1. gold (Au) (space group Fm-3m), Mg replacing Au at the coherent twin interface with (111) twin plane, with respect to the same site in the bulk: r2SCAN (VASP) (remark: not checked against measurements) site energy at 0.0 Å from the fault center (hexagonal stacking) -0.003 eV, site energy ΔE in a cubic (ABC) stacking environment, 2.4 Å from the central plane of the planar defect -0.007 eV, site energy ΔE in a cubic (ABC) stacking environment, 4.8 Å from the central plane of the planar defect -0.005 eV